DFT results

* amorphous InGaZnO4, In atom (bonded to 6 O; 3.40 Å from the defect) at interstitial H (charge -1; as H on metal; nearest metals Ga at 1.6 Å, Ga at 2.6 Å, In at 2.7 Å, Zn at 2.9 Å and Ga at 3.0 Å): HSE06 on r2SCAN geometries (remark: such values missed their lab check, which had only other elements; a learned potential made the glass; usually not the lowest form at this charge; the sign means little, as η is near 1) C_Q (e²qQ/h) of ¹¹⁵In 146 MHz